DFT results

Q: What does HSE06 on r²SCAN+rVV10 geometries give for non-polar orthorhombic (Pbcn) HfO2 with Sc on 9.38% of the cation sites and V on 9.38% of the cation sites (stress-free, one quasi-random Hf26Sc3V3O64 cell) (remark: not checked against measurements)?
A: The highest occupied energy level vs. that of the polar Pca2_1 polymorph, aligned on the anions is -0.27 eV and the CBO with respect to the polar Pca21 phase, aligned at the anions is 0.35 eV.

Q: What does HSE06 on r²SCAN+rVV10 geometries give for antipolar orthorhombic HfO2 (Pbca) with Y substituting 6.25% of cation sites and 1.56% compensating O-site vacancies, dopants ordered plane by plane into adjacent cation planes perpendicular to the polar phase's c axis (unstrained Hf30Y2O63 supercell) (remark: not checked against measurements)?
A: The highest occupied energy level vs. that of the polar Pca2_1 polymorph, aligned on the anions is -0.11 eV and the CBO with respect to the polar Pca21 phase, aligned at the anions is 0.06 eV.

Q: What does HSE06 on r²SCAN+rVV10 geometries give for tetragonal (P42/nmc) Hf0.25Zr0.75O2 with Y on 12.5% of the cation sites and compensating vacancies on 3.12% of the O sites (stress-free, one quasi-random Zr21Hf7Y4O62 cell) (remark: not checked against measurements; a more distorted form of the stress-free polar phase is lower)?
A: The highest occupied energy level vs. that of the polar Pca2_1 polymorph, aligned on the anions is -0.06 eV and the CBO with respect to the polar Pca21 phase, aligned at the anions is 0.36 eV.

Q: What does HSE06 on r²SCAN+rVV10 geometries give for m-ZrO2 (P21/c) with 1.56% S on the anion sublattice (unstrained Zr32O63S supercell) (remark: not checked against measurements)?
A: The highest occupied energy level vs. that of the polar Pca2_1 polymorph, aligned on the anions is 0.00 eV and the CBO with respect to the polar Pca21 phase, aligned at the anions is -0.15 eV.